Simulation summary

r2SCAN predicts that La2CuSn6 in Amm2, No. 38 (biaxially strained by +2% in the (001) plane) has a density of states within about 0.2 eV of the Fermi level of 0.285 states/eV per atom, an energy relative to the unstrained cell of 7.752 meV/atom and a mean in-plane stress, positive in tension of 2.312 GPa.
PBEsol gives Li2CaZrAs4 in P4mm (+1.5% biaxial strain in the (110) plane, other dimensions held) a density of states within about 0.2 eV of the Fermi level of 0.337 states/eV per atom, an energy relative to the unstrained cell of 3.697 meV/atom and a mean in-plane stress, positive in tension of 2.141 GPa.
PBEsol gives Ni4Co2AuIn3 in Pm, No. 6 (biaxially strained by +0.75% in the (001) plane) a density of states within about 0.2 eV of the Fermi level of 1.087 states/eV per atom, a spin polarisation near the Fermi level of -53.88 %, a largest spin moment on one atom of 1.860 μB, an energy relative to the unstrained cell of 0.649 meV/atom and a mean in-plane stress, positive in tension of 0.892 GPa.
WC predicts that Hf2FeN in P6_3/mmc, No. 194 has a density of states within about 0.2 eV of the Fermi level of 0.428 states/eV per atom, a spin polarisation near the Fermi level of -2.01 % and a largest spin moment on one atom of 1.004 μB.
PBEsol+D3(BJ) predicts that Ga2B2As3Sb in P3m1, No. 156 has a density of states within about 0.2 eV of the Fermi level of 0.189 states/eV per atom.
r2SCAN+SOC predicts that La2Pd4GaAl3 in P-4m2, No. 115 has a density of states within about 0.2 eV of the Fermi level of 0.633 states/eV per atom.
PBEsol+SOC gives Mn5Au3 in P4/mmm, No. 123 (remark: not the ground state) a density of states within about 0.2 eV of the Fermi level of 0.729 states/eV per atom, a largest spin moment on one atom of 3.710 μB and a largest orbital moment on one atom, in size of 0.032 μB.
HISS predicts that Mn4Pt2CuAg in C222, No. 21 (biaxially strained by +1% in the (001) plane) has a density of states within about 0.2 eV of the Fermi level of 0.277 states/eV per atom, a spin polarisation near the Fermi level of -1.13 % and a largest spin moment on one atom of 4.431 μB.
r2SCAN+SOC gives ScAuIn5 in P4/mmm, No. 123 a density of states within about 0.2 eV of the Fermi level of 0.397 states/eV per atom.
vdW-DF-C09 gives Pt2CoNiGe2 in P-4m2 a density of states within about 0.2 eV of the Fermi level of 0.453 states/eV per atom.
LDA predicts that Co3Ge2Se2 in R-3m, No. 166 has a density of states within about 0.2 eV of the Fermi level of 0.670 states/eV per atom.
r2SCAN gives Ti4Cu3 in I4/mmm, No. 139 a density of states within about 0.2 eV of the Fermi level of 0.589 states/eV per atom.
r2SCAN predicts that Cu2MnF6 in C2/m, No. 12 has a density of states within about 0.2 eV of the Fermi level of 0.432 states/eV per atom, a spin polarisation near the Fermi level of 100 % and a largest spin moment on one atom of 3.536 μB.
TM gives CaAg2Ge2 in I4/mmm (+1.5% biaxial strain in the (001) plane) (remark: doubtful: the cell isn't fully relaxed) a density of states within about 0.2 eV of the Fermi level of 0.290 states/eV per atom, an energy relative to the unstrained cell of 3.895 meV/atom and a mean in-plane stress, positive in tension of 1.338 GPa.
r2SCAN predicts that Sc5RhZn4 in P4/mmm, No. 123 has a density of states within about 0.2 eV of the Fermi level of 0.717 states/eV per atom.
mBEEF gives TaCu in Pm-3m a density of states within about 0.2 eV of the Fermi level of 0.427 states/eV per atom.
HSE06 predicts that rock-salt NbC (+3.38% shear, axes [110] and [001]) (remark: doubtful: the differences between the cells may be largely numerical noise or rounding) has a density of states within about 0.2 eV of the Fermi level of 0.287 states/eV per atom and a mean Fermi velocity of 10.14 10⁵ m/s.
LDA gives Sr4Pd3Sn in Pmm2 (on the lattice of Sr4Ag3Sn) a density of states within about 0.2 eV of the Fermi level of 0.543 states/eV per atom.
PBEsol gives Sr2ZnBN3 in P4/mmm, No. 123 a density of states within about 0.2 eV of the Fermi level of 0.089 states/eV per atom.
TASK gives TaNbMoS6 in Cm, No. 8 (remark: doubtful) a density of states within about 0.2 eV of the Fermi level of 0.213 states/eV per atom.
WC gives SrRuO3 in P6_3mc, No. 186 a density of states within about 0.2 eV of the Fermi level of 0.660 states/eV per atom.
r2SCAN gives MnFe4Al3 in P4/mmm, No. 123 (uniaxially strained by -2% along [001]) (remark: doubtful: it relaxed to a cell whose proportions differ from the given one's by over 8%) a density of states within about 0.2 eV of the Fermi level of 0.676 states/eV per atom, a spin polarisation near the Fermi level of -40.21 %, a largest spin moment on one atom of 3.126 μB, an orbital moment of the most magnetic element of 0.012 μB, an energy relative to the unstrained cell of 0.027 meV/atom and a uniaxial stress, positive in tension of 0.324 GPa.
optB86b-vdW+SOC gives L21 MnPd2Sn a density of states within about 0.2 eV of the Fermi level of 0.485 states/eV per atom, a largest spin moment on one atom of 3.850 μB and a largest orbital moment on one atom, in size of 0.014 μB. Experimentally, MnPd2Sn (Fm-3m) has an ordered moment of 4.2 μB (for Mn).
HSE12 predicts that AuRh7 in Fm-3m, No. 225 has a density of states within about 0.2 eV of the Fermi level of 0.909 states/eV per atom, a shear modulus (Hill average) of 120.2 GPa, a Young's modulus (Hill average) of 314.0 GPa, an elastic constant C11 of 407.8 GPa, an elastic constant C12 of 200.5 GPa and an elastic constant C44 of 132.7 GPa.
LAK predicts that NbMo5W3 in Imm2 has a density of states within about 0.2 eV of the Fermi level of 0.415 states/eV per atom.
r2SCAN predicts that CaHgGa6 in P4/mmm, No. 123 (under 5 GPa pressure) has a density of states within about 0.2 eV of the Fermi level of 0.237 states/eV per atom.
vdW-DF-C09 predicts that Y2Ni2Ga3 in C2/m, No. 12 has a density of states within about 0.2 eV of the Fermi level of 0.714 states/eV per atom.
PBEsol gives Zr5Te4 in I4/m, No. 87 (biaxially strained by -3% in the (001) plane) a density of states within about 0.2 eV of the Fermi level of 0.559 states/eV per atom, an energy relative to the unstrained cell of 20.53 meV/atom and a mean in-plane stress, positive in tension of -4.520 GPa.
PBEsol gives CaScSb2 in I4/mmm, No. 139 (biaxially strained by +3.6% in the (001) plane) a density of states within about 0.2 eV of the Fermi level of 0.709 states/eV per atom, an energy relative to the unstrained cell of 18.77 meV/atom and a mean in-plane stress, positive in tension of 2.913 GPa.
PBEsol predicts that YNiAu4 in F-43m (on the lattice of YPdAu4) has a density of states within about 0.2 eV of the Fermi level of 0.663 states/eV per atom.
r2SCAN predicts that LaCr2Si2 in I4/mmm, No. 139 has a density of states within about 0.2 eV of the Fermi level of 0.453 states/eV per atom and a largest spin moment on one atom of 3.459 μB.
r2SCAN gives alpha′-CoFe (uniaxially strained by +0.8% along [001]) a density of states within about 0.2 eV of the Fermi level of 0.339 states/eV per atom, a mean Fermi velocity of 6.695 10⁵ m/s, a spin polarisation near the Fermi level of -24.33 %, a largest spin moment on one atom of 3.099 μB, an orbital moment of the most magnetic element of 0.045 μB and an energy relative to the unstrained cell of 0.431 meV/atom. When unstrained CoFe (CuZn type, Pm-3m) is measured, the ordered moment is 3 μB (for Fe, ordered state).